Formula; Space group; Case; Theory; Result
As2 In5 N2 Sb1; No. 160; -; r²SCAN; "unit-cell parameter a 4.034 Å; length of lattice vector c 51.22 Å; ρ 6.030 g cm⁻³; mean nearest-neighbour distance 2.380 Å"
ZrTi2V6; C2/m; -; GGA-PBEsol; "unit-cell parameter a 9.342 Å; unit-cell parameter b 4.360 Å; length of lattice vector c 6.708 Å; ρ 6.208 g cm⁻³; mean nearest-neighbour distance 2.528 Å; conventional unit cell angle β 105.3 °"
Ag2TeCl6; R-3; R-3 order with 67% unlike pairs; r2SCAN+D3(BJ); "unit-cell parameter a 6.756 Å; length of lattice vector c 17.04 Å; ρ 4.112 g cm⁻³; mean nearest-neighbour distance 2.580 Å"
yttrium scandium nitride (YSc4N5); No. 166; +2% strain applied along the [1-100] axis; r²SCAN; "unit-cell parameter a 3.291 Å; length of lattice vector c 39.63 Å; ρ 4.595 g cm⁻³; mean nearest-neighbour distance 2.284 Å; shortest Sc nearest-neighbour distance 2.274 Å; maximum first-shell Sc–neighbour separation r_max 2.315 Å"
Ag12Sn3Sb; Fmm2; -; GGA-PBEsol; "unit-cell parameter a 9.553 Å; unit-cell parameter b 11.85 Å; length of lattice vector c 10.32 Å; ρ 10.07 g cm⁻³; mean nearest-neighbour distance 2.915 Å"
Sc2InAlN4; P4mm; -; HSE; "unit-cell parameter a 3.162 Å; length of lattice vector c 8.813 Å; ρ 5.421 g cm⁻³; mean nearest-neighbour distance 2.124 Å"
platinum nickel silicide (PtNi3Si2); No. 187; under 4.5 GPa pressure; r²SCAN; "unit-cell parameter a 3.978 Å; length of lattice vector c 5.101 Å; ρ 10.15 g cm⁻³; mean nearest-neighbour distance 2.337 Å; shortest Pt nearest-neighbour distance 2.297 Å; maximum first-shell Pt–neighbour separation r_max 2.660 Å"
indium aluminum gallium selenide (In2AlGaSe6); No. 160; +0.75% strain applied along the [11-20] axis; r2SCAN+D3(BJ); "unit-cell parameter a 3.918 Å; length of lattice vector c 57.26 Å; ρ 5.212 g cm⁻³; mean nearest-neighbour distance 2.487 Å; shortest Ga nearest-neighbour distance 2.341 Å; maximum first-shell Ga–neighbour separation r_max 2.495 Å"